Simulation summary

Hf4AlC2S (P-6m2) was studied in r2SCAN meta-GGA, where its E_form equals -1.13 eV atom⁻¹.
MnIO₂ (R-3m, #166) was studied in r²SCAN+U, where its E_form equals -1.06 eV atom⁻¹.
Within r2SCAN meta-GGA, TiAu₂Zn₆ (C2/m, #12) is found to have an E_form of -0.17 eV atom⁻¹.
GaPSe₄ (P222, #16) was studied in r²SCAN+rVV10, where its E_form equals -0.30 eV atom⁻¹.
Within r2SCAN meta-GGA, La₃Ga₄Si₆ (P-3m1, #164) is found to have an E_form of -0.47 eV atom⁻¹.
NiIr₅S₈ (F-43m, #216) was studied in r2SCAN meta-GGA, where its E_form equals -0.41 eV atom⁻¹.
Within r²SCAN+rVV10, Cs₅IF₄ (C2/m, #12) is found to have an E_form of -2.63 eV atom⁻¹.
Within r²SCAN+U, Mn₂InO₅ (Cmcm, #63) is found to have an E_form of -1.84 eV atom⁻¹.
Na₄IrO₅ (P-1, #2) was studied in r2SCAN meta-GGA, where its E_form equals -1.47 eV atom⁻¹.
V₃P (I-4, #82) was studied in r2SCAN meta-GGA, where its E_form equals -0.72 eV atom⁻¹.
Ca₃Ag₂Ge₄ (C2/m, #12) was studied in r2SCAN meta-GGA, where its E_form equals -0.50 eV atom⁻¹.
Li₄CrTi₃S₈ (Cm, #8) was studied in r2SCAN meta-GGA, where its E_form equals -1.53 eV atom⁻¹.